Task: estimate the r2SCAN+rVV10 result for the etch step (*N)2(*NH)Sn(NH2) + HCl(g) → (*N)2(*NH)SnCl + NH3(g) (HCl replacing NH2; Sn in place of the reacting Si atom) on β-Si3N4(0001) with 6.0 NH2 and 6.0 NH per nm² (1.50 nm² cell) (remark: the saddle covers only a later part of the step).
Answer: Sn-Cl distance at the transition state (a bond that the reaction forms) 2.48 Å, N-H distance at the transition state (a bond that the reaction forms) 1.01 Å, chlorine–hydrogen separation in the transition state for the bond that breaks 2.56 angstrom and tin–nitrogen separation in the transition state for the bond that breaks 2.76 angstrom